Simulation summary

Compound & Space group & Case & Functional & Remark & Result \\
\hline
Li$_{5}$La$_{5}$Si$_{4}$N$_{12}$ & P$\bar{4}$b2 & lithium vacancy defect ($\mathrm{v_{Li}}$), Wyckoff 8i, x = 0.12, y = 0.29, z = 0.14, growth conditions giving the defect its lowest formation energy & r2SCAN with HSE06 band edges & further charges may be stable & formation energy (charge 0, Fermi level at VBM) 1.96 eV; formation energy (charge -1, Fermi level at VBM) 2.52 eV \\
gamma-TaON & - & tantalum interstitial ($\mathrm{Ta_{i}}$), at the chemical potential limit most favorable to the defect & r2SCAN with HSE06 band edges & further charges may be stable & formation energy (charge +5, Fermi level at VBM) -8.78 eV; formation energy (charge +4, Fermi level at VBM) -6.32 eV; formation energy (charge +3, Fermi level at VBM) -4.01 eV; formation energy (charge +2, Fermi level at VBM) -1.10 eV; formation energy (charge +1, Fermi level at VBM) 1.90 eV \\
AgTaO3 & R-3c & F on O's site, in equilibrium with the phases into which the crystal would decompose & r2SCAN with HSE06 band edges & further charges may be stable & formation energy (charge +1, Fermi level at VBM) -1.20 eV; formation energy (charge 0, Fermi level at VBM) 2.17 eV \\
AgZn2GaSe4 & I-42m & Se vacancy, in the growth that favours it most & r2SCAN with HSE06 band edges & - & formation energy (charge +2, Fermi level at VBM) 0.73 eV; formation energy (charge 0, Fermi level at VBM) 2.15 eV; formation energy (charge -1, Fermi level at VBM) 4.07 eV; formation energy (charge -2, Fermi level at VBM) 6.06 eV \\